Simulation summary

[r²SCAN+rVV10] (OH + H)/Si(100)-(2×1) (one pair per dimer, all OH on one side of the row), surface Si atom (bonded to H and 2 Si, and to C of the adsorbate; 1.4 Å below the adsorbate-free surface's top heavy atom) beside reacted 3-hexyne (inserted into a surface Si-Si bond), surface concentration Γ = 0.85 nm⁻² (remark: other products may be lower): Si-H bond distance = 1.49 Å, bonded Si–Si distance = 2.35 Å, distance from surface Si to the bonded C atom of the adsorbate = 1.89 Å